Computed values

## gas-phase formation of NiClI and SiH2ClI from NiCl2 and SiH2I2 via ligand exchange
ωB97M-V//ωB97X-D3(BJ) results
remark: not checked against measurements
activation enthalpy at 298 K relative to the separated reactants on the triplet surface: 5.4 kJ mol⁻¹

## interstitial Ru solute atom in hydrogenated amorphous silicon carbonitride SiCN:H (21% H), charge state 0, averaged over the lowest-energy site in each cell
r2SCAN results
remark: the glass is a bond-switching model; charge or spin leaves the guest in some cells; an electronic state is unsure; the guest binds to a flaw of the glass in some cells
Bader charge of Ru: -0.04 e

## cluster of 5 Re atoms on a MoTe2 monolayer, most stable configuration found, no reaction with the surface
r2SCAN+rVV10 results
remark: this method missed its lab check; an atom lies within the surface; includes the cost of raising sunken adatoms to the surface; rests on an intact structure that is metastable against reacting with the surface; the program warned about an electronic state
average adatom–adatom binding energy per atom of the cluster, isolated-adatom reference (positive = attractive): -0.45 eV
E_(N−1) + E1 − EN (adsorbed clusters and isolated adatom): 0.66 eV

## initially bare Pd(111), after adsorbing 5.1 Cl per nm², removal of one surface atom as Pd(g), 0.79 nm² cell
RPBE//r2SCAN+rVV10 results
remark: not checked against measurements; an upper bound; its electronic state is in doubt; r2SCAN+rVV10's magnetism here may be an artefact
energy of removal at the most favourable site found, using surface ligands where any are needed: 3.38 eV

## amorphous In-Ga-Zn oxide (In:Ga:Zn = 2:1:1), O atom (neighbours Ga at 1.83 Å (which has 4 O), Zn at 1.94 Å (4 O), In at 2.11 Å (5 O); 3.02 Å from the defect) at an O vacancy (charge +2; the missing O was bonded to 1 In, 2 Ga and 1 Zn; nearest metals Ga at 2.1 Å, Ga at 2.3 Å, In at 2.7 Å, Ga at 3.0 Å and Zn at 3.0 Å), 1 eV broadening, energy scale calibrated to ZnO's measured peak
r2SCAN with half a core hole results
remark: such values missed their lab check; a learned potential made the glass; includes a lasting rearrangement of the glass
X-ray absorption onset E_onset at the O K edge (0.25 Mb criterion): 531.63 eV
absorption-weighted mean photon energy ⟨E⟩ at the O K edge from 528 to 548 eV: 538.73 eV
energy position of peak 1 of 4 in the O K-edge X-ray absorption near-edge structure: 534.1 eV
position of the 2nd of 4 oxygen K-edge absorption peaks: 535.8 eV
position of the 3rd of 4 oxygen K-edge X-ray absorption peaks: 538.6 eV
O K-edge XANES peak energy (peak 4 of 4): 546.2 eV

## isolated Mn_ad on Au(111) (biaxial tension, ε = 3%)
PBEsol results
remark: not checked against measurements
Ed (hopping, easiest direction): 0.080 eV
Ea for exchange with a surface atom: 0.394 eV

## amorphous phase of In-Ga-Zn-O with 3:1:1 cation stoichiometry, Ga atom (bonded to 4 O; 3.53 Å from the defect) at an O vacancy (charge 0; the missing O was bonded to 2 In and 1 Ga; nearest metals In at 1.4 Å, Ga at 1.8 Å, In at 2.9 Å, In at 3.3 Å and Zn at 3.5 Å)
r2SCAN results
remark: not checked against measurements; a learned potential made the glass; includes a lasting rearrangement of the glass; with the core hole its sign may differ
initial-state contribution to the Ga 1s binding energy shift from the average over Ga atoms in the defect-free film: 0.05 eV
initial-state chemical shift of the Ga 1s XPS binding energy from the same atom's defect-free value: 0.08 eV

## α-alumina (R-3c, no. 167), (Zr_Al + Ca_Al) complex, charge +1, spin 1/2, about C1 symmetry, nucleus: Zr with 6 O at 2.01 to 2.09 Å, part of the defect, 5.37 Å from the atom with the most spin
HSE06 results
remark: the isotropic part lacks core polarization
b(⁹¹Zr) (axial hf coupling, A∥ = a + 2b): -0.06 MHz

## CuAu-I ordered InGaAs2 (P-4m2), Be on Ga's site next to Si on In's site, In and Ga in alternate (001) planes (the real alloy is mostly random), charge 0, atom: Si with 4 As at 2.40 to 2.42 Å, part of the defect
r2SCAN results
net Bader charge on Si in the ground state: 1.08 e

## CO_S in free-standing monolayer 1T-SnS2
r2SCAN+rVV10 results
remark: not checked against measurements
formation energy when neutral (from graphite, O2 gas and α-S): 0.87 eV

## AlN(0001), with OH on three in four of the top Al atoms and H2O on the rest, Cl atom (bonded to Si; accepting 2 H bonds from O; one of 2 alike) of intact adsorbed SiCl4, coverage 1.00 per nm²
r2SCAN on r2SCAN+rVV10 geometries results
remark: the slab has an unscreened polarization field; the surface is metastable, as it has a lower form; partly dissociated, with a bond stretched by over 18%; a bond of the surface opens
Cl Bader charge (ground state): -0.70 e
final-state partial charge on Cl from Bader analysis, including the charge of the core hole: 0.02 e
Bader electron gain ΔN of the adsorbate in response to core ionization (overestimates the transferred charge): 0.17
initial-state Cl 2p3/2 CLS range over like atoms (max − min): 0.12 eV

## monoclinic HfO2 (P21/c), Nb on Hf's site next to Si on Hf's site, net spin 1 μB at charge 0 and 2 μB at charge -1, in a metastable form at charge 0
r2SCAN results
remark: the host also self-traps holes; such values missed their lab check
spectral width of the emission at T = 0 K (h⁺ capture, initial q = -1): 0.52 eV

## Si–O bond cleavage in the low-k organosilicate cluster model Si(CH3)2(OH)–OSiH3 by two HF molecules in aqueous solution, 3 extra explicit H2O, [preassociated etchant] = 1 M, associative mechanism
ωB97M-V/C-PCM//B3LYP-D4 results
remark: this method missed its lab check
Δ‡G at 25 °C (greatest increase from the reactants or any preceding local minimum): 80.5 kJ mol⁻¹
decadic logarithm of the Eyring–Polanyi rate per bond in s⁻¹ at 25 °C with the pre-formed etchant complex at 1 mol dm⁻³: -1.3

## hydroxylated monoclinic ZrO2(-111), with 4.5 bridging OH per nm², band of the O-H stretch of weakly hydrogen-bonded OH bonded to Zr (one mode per cell) at the reacting site after the step O-HfCl3* + H2O → O-HfCl2(OH)* + HCl (earlier: HfCl4 binds at O-H and loses Cl as HCl), 1.3 nm² cell
rev-vdW-DF2 results
remark: the product may have lower forms
average length of the bonds undergoing the stretching vibration: 0.975 angstrom

## amorphous oxide of Ga and Zn in the atomic ratio 1:5, Zn atom (with a share of the trapped electrons; neighbours O at 1.89 and 2.11 Å; nearest metal Zn at 2.40 Å; 4.18 Å from the defect) at interstitial H (charge -1; as a hydroxyl; nearest metals Zn at 2.3 Å, Zn at 2.3 Å, Ga at 2.4 Å, Zn at 2.4 Å and Zn at 2.6 Å)
r2SCAN results
remark: a learned potential made the glass; it may ionize in a larger cell; metals trap two of the electrons, and in HSE06 such forms are almost never as stable as charge +1
excess s-electron population in the atomic sphere over that of the same atom in the absence of the defect: 0.13

## excess Hf atom in non-crystalline TaC, inserted into the largest voids, then relaxed, average over sites
RPBE on r2SCAN geometries results
remark: not checked against measurements; a learned potential made the glass; the glass settled further at some sites
incorporation energy with respect to bulk Hf: -1.73 eV

## 4H-silicon carbide, (Ti_Si + Si_C) complex, 4H polytype, charge +1, spin 1/2, on the quasi-cubic site of C and the quasi-cubic site of Si, about C3v symmetry, nucleus: Si with 4 C at 1.88 to 2.00 Å, 6.66 Å from the atom with the most spin
HSE06 results
remark: the isotropic part lacks core polarization
smallest-magnitude principal value of the ²⁹Si hyperfine tensor: -14.2 MHz
²⁹Si A-tensor principal component of second-largest magnitude: -14.2 MHz
largest-magnitude principal component of A(²⁹Si): -22.3 MHz

## hydrogenated amorphous silicon carbide (SiC:H) with 42% H (modelled as Si40C44H60), reaction Si-C + CH3OH → Si-OCH3 + H-C of one molecule with one Si-C bond, lowest found in a search over such bonds
PBE0-D3(BJ) on r2SCAN+rVV10 geometries results
remark: the same calculation in r2SCAN+rVV10 missed its lab check on reaction energies; the glass is a bond-switching model
ΔE_rxn (vs. free molecule + empty glass, negative = favourable): -1.65 eV

## interfacial Ar in the Cu(111)/Si3N4(0001) coincidence interface (beta polymorph of Si3N4), 0.50 nm² of interface per solute atom, surface cell ratio 9:1, relative rotation 0°, residual Si3N4 strain -0.3% / -0.3%
PBEsol results
remark: the same calculation in r2SCAN missed its lab check; an idealized interface, with no sites tried inside the Si3N4; the conductor would break within itself first; the fracture surfaces are metastable
Rice-Wang change in work of separation per solute atom, solute on the Cu fracture surface (negative if embrittling): -3.69 eV

## indium phosphide (InP) (F-43m, no. 216), substitutional Mg on the In site at the In-core 90° Shockley partial, Burgers vector 1/6⟨112⟩, line along ⟨110⟩, glide plane (111), core structure: glide set, with the double-period reconstruction, one defect per 16.7 Å of line
r2SCAN results
remark: not checked against measurements; includes the potential of a charged line, which depends on the cell
core-site defect level (+1/-1) above bulk Ev: 0.83 eV

## amorphous phase of In-Ga-Zn-O with 5:1:3 cation stoichiometry, In atom (bonded to 5 O at 2.00 to 2.20 Å), quenched structure 6, no defects
r2SCAN with semicore states results
remark: such values missed their lab check, which had only other elements; a learned potential made the glass
nuclear quadrupole interaction constant C_Q(¹¹⁵In): -198 MHz

## bare Cu2O(111), reaction Cu* + CF3COOH(g) → Cu(CF3COO)* + H* (on O) at a top Cu atom (originally bonded to 1 O), 1.24 nm² cell
rev-vdW-DF2//r2SCAN+rVV10 results
remark: not checked against measurements
reaction energy of the ligand's uptake: -1.48 eV

## diamond cubic Si (Fd-3m), Sb on Si's site next to interstitial C, net spin 1 μB at charge 0 and 0 μB at charge -1
r2SCAN results
remark: one charge would lose its carrier to a band; such barriers missed their lab check, and real ones can be far lower
ΔEb for electron capture, q = 0 (classical, from potential energy curves along the configuration coordinate): 0.05 eV
activation barrier for capture of an electron at charge 0, Marcus model: 0.04 eV
Marcus barrier for hole capture in charge state -1: 0.79 eV

## zinc-blende GaP (F-43m), Si on Ga's site next to interstitial H, charge +1, spin 1/2, about C3v symmetry, nucleus: Ga with 4 P at 2.34 to 2.35 Å, 2.34 Å from the atom with the most spin, mean of 3 alike
HSE06 results
remark: this charge is never the stable one; the isotropic part lacks core polarization
isotropic hf interaction constant a of ⁶⁹Ga: -31.4 MHz
b(⁶⁹Ga) (axial hf term, A∥ = a + 2b): -1.59 MHz